{"formula": "an O vacancy near the interface of monoclinic HfO2(001) on amorphous SiO2", "case": "5.9 Å into the monoclinic HfO2 from interface 1", "xc": "DFT (r2SCAN)", "remark": "one site in one model; the same calculation in HSE06 missed its lab check", "thermodynamic transition level ε(+2/+1) referenced to the valence band maximum of monoclinic HfO2 [eV]": 2.80, "thermodynamic transition level ε(+1/0) referenced to the valence band maximum of monoclinic HfO2 [eV]": 3.33, "thermodynamic transition level ε(0/-1) referenced to the valence band maximum of monoclinic HfO2 [eV]": 4.57}